[PBEsol] tetragonal Nb5Ru3 in P4/mmm, #123, (1 1 0) slab, 11.2-Å-thick slab: surface energy σ = 2.38 J/m²
[r²SCAN+D3(BJ)] Sn4GeSe10 in C2/m, sheet, 1 layer: VBM depth below vacuum = 6.22 eV
[r²SCAN+SOC] cubic HgTl in Pm-3m, #221, (1 1 0) slab, 13.3-Å-thick slab: average DOS within approximately ±0.2 eV of the Fermi level = 0.484 states/eV per atom
[LDA] monoclinic SrW2O6 in C2/m, #12 (remark: doubtful: it includes the strain energy of another functional's geometry): formation energy = -2.71 eV per atom
[r2SCAN] MgCdSe2 in I-42d: elastic modulus C33 = 63.27 GPa, elastic modulus C44 = 23.92 GPa, Hill-averaged Poisson ratio = 0.353, polycrystalline longitudinal sound velocity = 4.029 km s⁻¹, aggregate shear-wave velocity VS = 1.919 km s⁻¹, elastic Debye temperature θD = 212.9 K
[r²SCAN+rVV10] tetragonal NiIn2Te4 in I-4, #82, Cu atom occupying a Ni lattice site (CuNi), 1 in every 5 substituted: average DOS within approximately ±0.4 eV of the Fermi level = 0.679 states/eV per atom
[PBEsol] La6PtSe3S2 in P-1, neutral Pt-on-S antisite, 36-atom cell, from the pure elements: formation energy = 2.81 eV
[DD-RSH-CAM] high-pressure clinoenstatite (MgSiO3) in C2/c, Bi substituting for Si, 1 in 8: theoretical energy of the lowest unoccupied state relative to the highest occupied state = 3.950 eV, M_tot per cell = 1 Bohr magnetons, maximum local spin moment = 0.276 Bohr magnetons